Calculated properties

Task: estimate the RPBE result for AlN in P6_3mc, no. 186 (wurtzite structure, in shear on (10-10) along [0001], other stresses relaxed) (remark: not checked against measurements; in r2SCAN an instability sets in before the peak).
Answer: shear strain (engineering) at peak stress 31.5 %

Q: What does optB88-vdW//rev-vdW-DF2 give for *Al(CH3)ClF → *AlClF + *CH3 on the Al-terminated (100) facet of RuAl (remark: the same calculation in rev-vdW-DF2 missed its lab check; no saddle, as the path falls straight to the products)?
A: The top of the proposed energy profile, referenced to the adsorbed reactant is 1.05 eV and the E_max of the proposed path vs. gas-phase reactant is -1.33 eV.